Computed values

* InGa2Al3As6 (R3, rhombohedral), tin substituting for arsenic (site 3 of 4), site fraction 1/24: r2SCAN lattice constant a 7.043 Å, lattice constant c 20.08 Å, mean distance from the doped site to its 4 nearest neighbours 2.596 Å, change in volume per atom 1.216 %
* ordered MoVS1.5Te2.5 (P3m1, trigonal), indium substituting for molybdenum (site 1 of 2), site fraction 1/6: rVV10 lattice constant a 3.505 Å, lattice constant c 26.74 Å, mean distance from the doped site to its 6 nearest neighbours 2.881 Å, change in volume per atom 2.671 %
* La2Ni3ZnSi4 (C222, orthorhombic): r2SCAN lattice constant a 5.794 Å, lattice constant b 5.810 Å, lattice constant c 9.825 Å
* stannite Cu2HgSnSe4, indium substituting for tin, site fraction 1/5: r2SCAN lattice constant a 5.853 Å, lattice constant c 11.51 Å, mean distance from the doped site to its 4 nearest neighbours 2.606 Å, change in volume per atom -0.173 %
* ordered Sn0.5Si0.5O2 (Cmmm, orthorhombic): r2SCAN lattice constant a 6.254 Å, lattice constant b 6.426 Å, lattice constant c 2.950 Å, density 5.904 g/cm³, mean distance to the nearest neighbour 1.834 Å, shortest distance between two atoms 1.753 Å
* ordered AlP0.25As0.5Sb0.25 (I-42m, tetragonal), gallium substituting for aluminum, site fraction 1/16: r2SCAN lattice constant a 5.758 Å, lattice constant c 11.45 Å, mean distance from the doped site to its 4 nearest neighbours 2.491 Å, change in volume per atom -0.061 %
* Ba3Au2Ge4 (C2/m, monoclinic): r2SCAN lattice constant a 12.57 Å, lattice constant b 4.444 Å, lattice constant c 9.135 Å
* Ag2HgGeSe2Te2 (C2, monoclinic), gallium substituting for mercury, site fraction 1/4: r2SCAN lattice constant a 13.76 Å, lattice constant b 6.131 Å, lattice constant c 6.098 Å, mean distance from the doped site to its 4 nearest neighbours 2.599 Å, change in volume per atom -0.273 %
* orthorhombic Cu2GeSe3, cobalt substituting for copper, 10% Co substitution: r2SCAN lattice constant a 4.027 Å, lattice constant b 11.72 Å, lattice constant c 5.504 Å, mean distance from the doped site to its 4 nearest neighbours 2.387 Å, change in volume per atom 0.364 %
* Sn2Sb2Se5 (P-3m1, trigonal): r2SCAN+rVV10 lattice constant a 4.111 Å, lattice constant c 16.61 Å
* Ca3Cu7Ga2 (C2/m): r2SCAN lattice constant a 9.111 Å, lattice constant b 5.260 Å, lattice constant c 8.788 Å
* trirutile MgBi2O6, lead substituting for bismuth, 25% Pb substitution: r2SCAN lattice constant a 4.864 Å, lattice constant c 9.802 Å, mean distance from the doped site to its 6 nearest neighbours 2.165 Å, change in volume per atom 1.324 %
* SrCaPb (Pnma), Na substituting for Ca, 12.5% Na: r2SCAN lattice constant a 8.376 Å, lattice constant b 5.238 Å, lattice constant c 9.706 Å, mean distance from the doped site to its 4 nearest neighbours 3.284 Å, change in volume per atom -0.667 %
* Ta4Cu3 (P6/mmm, hexagonal): r2SCAN lattice constant a 4.925 Å, lattice constant c 5.045 Å, density 14.33 g/cm³, mean distance to the nearest neighbour 2.567 Å, mean distance from Ta to its 14 nearest neighbours 2.918 Å
* NaBiF6 (R-3, rhombohedral), lithium substituting for sodium, site fraction 1/4: r2SCAN lattice constant a 5.270 Å, lattice constant c 15.02 Å, mean distance from the doped site to its 6 nearest neighbours 2.112 Å, change in volume per atom -3.731 %
* Ta2GaC MAX phase, lanthanum substituting for tantalum, site fraction 1/16: r2SCAN lattice constant a 3.150 Å, lattice constant c 13.68 Å, mean distance from the doped site to its 3 nearest neighbours 2.520 Å, change in volume per atom 3.704 %
* V2NiCu (P4/mmm, tetragonal): r2SCAN lattice constant a 2.503 Å, lattice constant c 7.614 Å
* Rb2NaMnH6 (P-3m1): HSE06 lattice constant a 6.041 Å, lattice constant c 5.609 Å, density 2.388 g/cm³, mean distance to the nearest neighbour 1.982 Å, shortest distance between two atoms 1.681 Å
* Li4ZnN2 (R-3m, rhombohedral): r2SCAN lattice constant a 3.601 Å, lattice constant c 19.08 Å
* BNbO4 (F-43m, cubic), nitrogen substituting for oxygen, site fraction 1/16: r2SCAN lattice constant a 7.603 Å, mean distance from the doped site to its nearest neighbour 1.503 Å, change in volume per atom 0.219 %
* Rb2CdNiF6 (Fm-3m): HSE06 (remark: not the ground state) lattice constant a 8.525 Å, density 4.890 g/cm³, mean distance to the nearest neighbour 2.247 Å, mean distance from Rb to its 12 nearest neighbours 3.016 Å
* Co4NiCu2 (R3m), Ir substituting for Co (next to 6 Co, 3 Cu and 3 Ni), 25% Ir: r2SCAN lattice constant a 2.557 Å, lattice constant c 43.48 Å, mean distance from the doped site to its 12 nearest neighbours 2.593 Å, change in volume per atom 7.062 %
* InS (Pnnm, orthorhombic), manganese substituting for indium, site fraction 1/16: r2SCAN lattice constant a 4.534 Å, lattice constant b 10.76 Å, lattice constant c 3.973 Å, mean distance from the doped site to its 4 nearest neighbours 2.507 Å, change in volume per atom -2.429 %
* ordered Ge0.125Si0.875 (C2/m, monoclinic): r2SCAN lattice constant a 6.698 Å, lattice constant b 3.867 Å, lattice constant c 25.37 Å
* WAlO4 (Cmmm, orthorhombic): r2SCAN lattice constant a 6.342 Å, lattice constant b 6.644 Å, lattice constant c 2.830 Å
* B2 NiAl (Pm-3m, cubic), ruthenium substituting for nickel, site fraction 1/16: r2SCAN lattice constant a 2.871 Å, mean distance from the doped site to its 8 nearest neighbours 2.520 Å, change in volume per atom 1.034 %
* ordered K0.5Na0.5LiS (P4mm, tetragonal), barium substituting for potassium, site fraction 1/4: r2SCAN lattice constant a 4.139 Å, lattice constant c 7.377 Å, mean distance from the doped site to its 9 nearest neighbours 3.286 Å, change in volume per atom 6.289 %
* Nb4O5 (P4_2/nmc, tetragonal), nitrogen substituting for oxygen (site 1 of 2), 10% N substitution: r2SCAN lattice constant a 6.651 Å, lattice constant c 4.808 Å, mean distance from the doped site to its 4 nearest neighbours 2.121 Å, change in volume per atom -0.343 %
* Cs2IrCl4Br2 (I4/mmm): r2SCAN lattice constant a 7.558 Å, lattice constant c 9.895 Å, density 4.463 g/cm³, mean distance to the nearest neighbour 2.668 Å, mean distance from Br to its nearest neighbour 2.474 Å
* D03 Ta3W: r2SCAN lattice constant a 6.526 Å, density 17.36 g/cm³, mean distance to the nearest neighbour 2.826 Å, shortest distance between two atoms 2.826 Å
* Co2Pt3Ni (P-3m1, trigonal): r2SCAN lattice constant a 5.321 Å, lattice constant c 6.534 Å, density 15.79 g/cm³, mean distance to the nearest neighbour 2.589 Å, shortest distance between two atoms 2.588 Å
* WAs2 (C2/m, monoclinic), cobalt substituting for tungsten, site fraction 1/12: r2SCAN lattice constant a 9.059 Å, lattice constant b 3.377 Å, lattice constant c 7.660 Å, mean distance from the doped site to its 11 nearest neighbours 2.826 Å, change in volume per atom -0.265 %